First-principles data

Formula  Case  Method  Remark  Fundamental frequency in the Morse oscillator model [1/cm]
(0001)-oriented β-Si3N4 with 6.0 NH2 and 6.0 NH surface species per nm²  band of the symmetric N-H stretch of hydrogen-bonded NH2 bonded to Hf and Si (one mode per cell) at the reacting site before the step N-H* + N-HfCl3* → (N)2HfCl2* + HCl (earlier: HfCl4 binds at N-H and loses Cl as HCl), slab model with a cell area of 1.5 nm²  r2SCAN+rVV10  such values missed their lab check in r2SCAN+rVV10; rough for a hydrogen-bonded group  3209